An O atom (bonded to 2 In and 2 Ga; 2.96 Å from the defect) at an O vacancy (charge 0; the missing O was bonded to 2 In and 2 Ga; nearest metals In at 2.0 Å, In at 2.0 Å, Ga at 2.1 Å, Ga at 2.5 Å and Ga at 3.1 Å) in amorphous indium gallium oxide with an atomic In:Ga ratio of 1:5 was studied in HSE06 on r2SCAN geometries (remark: such values missed their lab check; a learned potential made the glass), where its ¹⁷O C_Q equals 3.86 MHz.

An N atom (in C7H10HfN; bonded to 2 C and Hf; accepting an H bond from O) of the adsorbed product of the step O-Hf(C5H5)(NMe2)2* → O-Hf(C5H5)(NMeCH2)* + HNMe2 (earlier: HfCp(NMe2)3 binds at O-H and loses NMe2 as HNMe2) on silanol-terminated SiO2 (α-cristobalite, (101) face) with 4.9 single ≡Si–OH sites per nm² (coverage 0.61 per nm²) was studied in r2SCAN on r2SCAN+rVV10 geometries (remark: the product may have lower forms), where its ground-state Bader charge of N equals -1.31 e, its Bader charge on N in the core-hole state, including the charge of the hole equals -1.20 e and its Bader electron gain ΔN of the adsorbate in response to core ionization (overestimates the transferred charge) equals 0.18.

Within scalar-relativistic r2SCAN, an isolated pair of neutral As and Mo atoms (lowest electronic state found, positive if the Mo end is positive) is found to have a dipole moment at R = 0.7 Å of -0.69 D, a dipole moment at R = 0.8 Å of -0.85 D, a dipole moment at R = 0.9 Å of -1.06 D, a dipole moment at R = 1 Å of -1.03 D, a dipole moment at R = 1.1 Å of -0.40 D and a dipole moment at R = 1.2 Å of 0.64 D.

the aqueous conversion of [Ge(C6H6O7)(OH)2(H2O)] (trigonal bipyramidal, singlet, ligand bound by 1 alcohol O and 1 carboxyl O, protonated at carboxyl O ×2) to [Ge(C6H6O7)(OH)2] (tetrahedral, singlet, ligand bound by 1 alcohol O and 1 carboxyl O, protonated at carboxyl O ×2) (balanced by liquid water; ligand, in any protonation state: citrate) was studied in ωB97M-V/SMD//B3LYP-D4 with no outer waters (remark: not checked against measurements), where its ΔG°(25 °C) equals -1.7 kJ mol⁻¹.

Within optB88-vdW on rev-vdW-DF2 geometries, an ordered monolayer of the alkyne C10H18 (R-C≡CH → RCC* + ½ H2, R = octyl) on bare TiN(100) (3.2 molecules per nm², 2 per cell) (remark: this kind of calculation missed its lab check; such changes were mostly too negative; noisy by about 0.05 eV) is found to have a work function change upon coating of 0.82 eV.

A free-standing (110) slab, 0.68 nm thick, of WSi2 (space group No. 139) (3 atomic layers, with 5.6 F atoms/nm² adsorbed in an ordered layer on the top face) was studied in r2SCAN (remark: magnetic here, unlike the bulk, perhaps spuriously), where its perpendicular offset Δz of F above the highest-lying atom of the film equals 1.93 angstrom and its shortest F–W adsorbate–substrate distance equals 1.93 angstrom.

Within HSE06, an O vacancy close to the o-Hf0.5Zr0.5O2(100)/a-SiO2 heterointerface (3.0 Å into the orthorhombic Hf0.5Zr0.5O2 from interface 1, at a site bonded to 2 Hf + 2 Zr) (remark: one site in one model; shallow levels aren't counted; a nearby site is lower; a lower state of another sort isn't counted) is found to have a most stable charge state for E_F at the valence band maximum of orthorhombic Hf0.5Zr0.5O2 of 2 e and a lowest-formation-energy charge state at the CBM of orthorhombic Hf0.5Zr0.5O2 of -2 e.

a 2-atom Sb cluster on monolayer MoS2 (lowest form found, unreacted with the surface) was studied in r2SCAN+rVV10 (remark: this method missed its lab check), where its binding energy per atom relative to isolated adatoms (positive = bound) equals 1.31 eV, its adatom detachment energy (one atom, final state an isolated adatom) equals 2.62 eV and its cluster binding energy per atom with respect to atoms in vacuum (> 0 if bound) equals 1.59 eV.

A Ga atom (bonded to 4 O; 3.64 Å from the defect) at an O vacancy holding one H (charge +1; as H on metal; the missing O was bonded to 3 Ga; nearest metals Ga at 1.7 Å, Ga at 2.0 Å, Ga at 2.2 Å, Ga at 3.5 Å and Ga at 3.5 Å) in amorphous In-Ga-Zn-O (In:Ga:Zn = 1:3:2) was studied in HSE06 on r2SCAN geometries (remark: such values missed their lab check; a learned potential made the glass), where its ⁷¹Ga NMR quadrupolar coupling parameter C_Q equals 17.1 MHz.

Within r2SCAN+rVV10, the reaction Zn-O + H2O → Zn-OH + H-O of one molecule with one Zn-O bond in amorphous Zn2SiO4 (mean over 3 typical bonds) (remark: barely checked against measurements; a learned potential made the glass; probably about 0.2 eV too low, to judge by coupled cluster on molecules; the search is unsure in glasses with a metal; many such bonds gave no path; at some sites the attacked bond doesn't fully break; a higher saddle may lie on the way; at some sites a higher saddle may lie on the way; at some sites it includes a lasting rearrangement of the glass) is found to have a relative TS energy ΔE_TS (w.r.t. the gas-phase reactant and guest-free glass) of 0.98 eV.

The mean line of the regular Mo atoms inside the electrode in a stack of Mo(110)–amorphous Al2O3–Mo(110) junction with O added at an areal density of 6.2 nm⁻² was studied in PBEsol ΔSCF on r2SCAN geometries (remark: one small model of the interface; the stack has a lower, rebuilt form), where its Mo 3d5/2 binding energy relative to the Fermi level, calibrated to one measured line equals 228.13 eV.

Within r2SCAN+rVV10//rev-vdW-DF2, SiH3I(ads) → SiH2I(ads) + H(ads) on Si-terminated CoSi2(111) (remark: not checked against measurements) is found to have an energy of reaction with all species adsorbed separately of -1.37 eV.

the bond scission of adsorbed CH3N(CH3)CH2CHN(CH2)CH2 that gives CH2CHN(CH2)CH2* and N(CH3)2* on the Si-terminated (111) surface of NiSi2 was studied in optB88-vdW//rev-vdW-DF2 (remark: the same calculation in rev-vdW-DF2 missed its lab check), where its E_a from the adsorbed reactant equals 0.95 eV.

lone Cr adatom on a suspended 1T-PtSe2 sheet, one layer thick, with a single Pt vacancy (where it lands from above, in a periodic sheet of 47 atoms) was studied in r2SCAN+rVV10, where its E_HOMO vs. vacuum level on the side with the atom equals -5.82 eV and its bottom empty electronic level, measured from the vacuum level on the side where the atom sits equals -5.71 eV.

Within PBEsol, a 2-atom Mo cluster on monolayer MoTe2 (lowest form found, unreacted with the surface) (remark: the same calculation in r2SCAN+rVV10 missed its lab check; an atom lies within the surface; includes the cost of raising sunken adatoms to the surface; rests on an intact structure that is metastable against reacting with the surface) is found to have a binding energy per atom relative to isolated adatoms (positive = bound) of -1.07 eV and an adatom detachment energy (one atom, final state an isolated adatom) of -2.13 eV.

Within HSE06, Ga on Ti's site in rutile TiO2 (space group P42/mnm) (charge +1, spin 1, about Cs symmetry, nucleus: O with 3 Ti at 1.92 to 2.02 Å, 2.75 Å from the atom with the most spin, mean of 4 alike) is found to have a net p-electron spin within the atom's projector augmented-wave sphere of 0.018 electrons.

Within B2GP-PLYP-D3(BJ)//ωB97X-D3(BJ), the gas-phase ion-pair formation e⁻ + SnHBr2 → SnBr2⁺ + H⁻ + e⁻ (remark: not checked against measurements) is found to have a thermochemical onset at 0 K of 9.92 eV.

The reaction Si-Si + NH3 → Si-NH2 + H-Si of one molecule with one Si-Si bond in hydrogenated amorphous silicon, with 10% H (modelled as H12Si108) (at one 2.48 Å bond picked for a low transition state, with the attacked Si bonded to 1 H and 3 Si, and the leaving Si to 4 Si at angles of 101°, 118° and 126° to the bond) was studied in r2SCAN+rVV10 (remark: a learned potential made the glass; some cells of the glass have a lower form), where its zero-point vibrational energy correction to the reaction energy (isolated molecule and bare glass as reactants) equals -0.03 eV.

Within HSE06, H-adatom-decorated W_Mo in isolated 1L 2H-MoSe2 (remark: the same atoms are lower as another defect; such sites, shapes and spins missed their lab check) is found to have an overall spin moment when the charge is +1 of 0.0 μB, a shortest W–Se bond length, charge state +1 of 2.52 angstrom, a Bader charge on W (q = +1) of 1.20 e, a shortest H–Se bond length, charge state +1 of 1.71 angstrom, a h_H above the outer atomic plane (q = +1) of 0.15 angstrom and a Bader charge on H (q = +1) of -0.05 e.

tricarbonyl(2,3-dimethylbutadiene)ruthenium adsorbed on Ru(0001), with a full layer of H in fcc hollows (coverage 0.99 per nm², intact) was studied in r2SCAN+rVV10, where its net Bader charge of the adsorbate equals 0.00 e and its Δφ upon adsorption equals 0.48 eV.

The initial uptake of Mo(C6H6)2 with no inhibitor on bare Mo(110) vs. monoclinic ZrO2(-111) hydroxylated to 4.5 nm⁻² bridging OH (precursor at 10 Pa) was studied in transition-state theory on optB88-vdW//r2SCAN+rVV10 (no better than guessing on published processes) (remark: r2SCAN+rVV10 missed its lab check on sticking probabilities; first steps on ideal surfaces, not a film's selectivity; this approach missed its lab check on selectivity; uptake on Mo(110) may be too high; uptake on ZrO2 is rough), where its log10 of the uptake selectivity for Mo(110) over ZrO2 (ratio of rates) at 150 °C equals 20.0, its log10 of the uptake selectivity for Mo(110) over ZrO2 (ratio of rates) at 250 °C equals 17.0 and its log10 of the uptake selectivity for Mo(110) over ZrO2 (ratio of rates) at 350 °C equals 15.0.

An Al atom (bonded to 4 O at 1.69 to 1.82 Å; 1.2 Å into the amorphous Al2O3 from the interface) in a stack of amorphous Al2O3 film on amorphous Si3N4 was studied in HSE06 ΔSCF (remark: atoms' shifts narrowly missed their lab check; one small model of the interface; the frozen core made Al's shifts 12% off in test molecules), where its ΔE_B(Al 2p) referenced to the average line position inside the a-Al2O3 layer equals -0.98 eV.

An O atom (neighbours Ga at 1.94 Å (which has 5 O), Zn at 2.05 Å (4 O), In at 2.21 Å (5 O), In at 2.23 Å (6 O); 2.57 Å from the defect) at an O vacancy (charge +2; the missing O was bonded to 3 In and 1 Zn; nearest metals Zn at 2.1 Å, In at 2.4 Å, In at 2.7 Å, In at 2.8 Å and Ga at 3.2 Å) in amorphous In-Ga-Zn-O (In:Ga:Zn = 4:1:1) was studied in LAK with a full core hole on r2SCAN geometries (remark: such values missed their lab check; a learned potential made the glass; includes a lasting rearrangement of the glass), where its defect-induced shift of the same atom's O K-edge onset equals -0.16 eV and its ΔE_centroid (O K-edge XAS, relative to the same atom without the defect) equals 0.01 eV.

Within PBE0-D3(BJ) on r2SCAN+rVV10 geometries, the reaction Al-O + HF → Al-F + H-O of one molecule with one Al-O bond in amorphous Al2O3 (at one 1.88 Å bond picked for a low transition state, with the attacked Al bonded to 5 O, and the leaving O to 3 Al at angles of 94° and 131° to the bond) (remark: barely checked against measurements; a learned potential made the glass; other bonds change too; probably about 0.2 eV too low, to judge by coupled cluster on molecules; the search is unsure in glasses with a metal; includes the molecule's move from another atom, where it may react more easily; next to no barrier is left with zero-point energy) is found to have an E_TS − E(lowest state of the molecule beside the bond) of 0.04 eV.

the gas-phase dissociative ionization e⁻ + AsH2(SMe) → AsH2⁺ + SMe + 2 e⁻ was studied in PBE0-D3(BJ)//ωB97X-D3(BJ) (remark: not checked against measurements), where its thermochemical onset at 0 K equals 11.94 eV.

A pair of substitutional titanium (replacing copper) and interstitial oxygen atoms in Cu (space group No. 225) (108-site supercell, 1.82 Å apart, sharing 4 host neighbours, O beside 5 Cu) was studied in r2SCAN (remark: not checked against measurements), where its binding energy of the complex (positive if association is favoured) equals 1.327 eV.

the bond scission of adsorbed SiIN(CH3)2 that gives N(CH3)2* and SiI* on the Si-terminated (10-12) surface of TaSi2 was studied in r2SCAN+rVV10//rev-vdW-DF2 (remark: not checked against measurements), where its energy of reaction with all species adsorbed separately equals -0.28 eV.

A defect pair of a H interstitial defect and a H interstitial defect in monoclinic ZrO2 (charge +1, spin 1/2, about C1 symmetry, nucleus: O with 4 Zr at 2.15 to 2.27 Å, 3.87 Å from the atom with the most spin) was studied in HSE06 (remark: this charge is never the stable one), where its oxygen-17 hyperfine interaction tensor eigenvalue closest to zero equals 1.84 MHz, its ¹⁷O A-tensor eigenvalue of intermediate magnitude equals 2.06 MHz, its ¹⁷O principal hyperfine coupling constant (largest in magnitude) equals -6.24 MHz and its core-polarisation term of the isotropic ¹⁷O HFCC equals 1.71 MHz.

An O atom (bonded to H and C, and to Ru of the surface) of intact adsorbed HCOOH on bare, unpassivated (110) RuAl (coverage 1.00 per nm²) was studied in r2SCAN+rVV10 (remark: at best metastable, as a reacted form is lower), where its O–H bond length equals 0.97 angstrom, its O–C bond length equals 1.43 angstrom, its length of the O-Ru bond to the substrate equals 2.23 angstrom and its Δz above the uppermost heavy atom of the adsorbate-free surface equals 2.1 angstrom.

Within harmonic transition-state theory on rev-vdW-DF2, the surface step NH3* + F* ⟶ NH2* + HF* on Al3Ti(110) terminated by Al (remark: this method missed its lab check on barriers; a lower minimum lies just before the saddle) is found to have a log10(k_f/s⁻¹) at 200 °C, per site at unit coverages of -2.3, a log10(k_f/s⁻¹) at 300 °C, per site at unit coverages of 0.3 and a log10(k_f/s⁻¹) at 400 °C, per site at unit coverages of 2.1.

Within rev-vdW-DF2, atomic phosphorus adsorbed on the Ni–Si-terminated (111) surface of NiSi (axes b < a < c, 1.3 P atoms/nm², most stable site) is found to have a P z-coordinate relative to the top atoms of the clean slab (positive towards vacuum) of 0.67 angstrom, a nearest P–Si separation of 2.34 angstrom, a nearest P–Ni separation of 2.55 angstrom and an AIM atomic charge q_P of -0.79 e.

Within r2SCAN-D4//PBE0-D3(BJ), the gas-phase reaction TiCpH(NMe2)2 → TiCp(NMe2) + HNMe2 (remark: not checked against measurements; the saddle lies below the separated products; the program warned about an electronic state; the products need a change of spin) is found to have a one-step activation enthalpy at 298 K of 172.0 kJ mol⁻¹.